With r²SCAN with HSE06 band edges, we obtain for a palladium interstitial defect (Pd$_\text{i}$) in monoclinic ordered Ga$_{0.125}$Al$_{0.875}$N (space group Cm) (atomically ordered alloy, growth limit most favourable to defect formation, palladium chemical potential of -1.05 eV measured from the element) (remark: a lower state may be missing; an unsure finite-size correction; not checked against measurements) a formation energy with Fermi level at valence band top (charge +4) of 4.08 eV, a formation energy with Fermi level at valence band top (charge +3) of 4.13 eV and a formation energy with Fermi level at valence band top (charge +2) of 4.61 eV.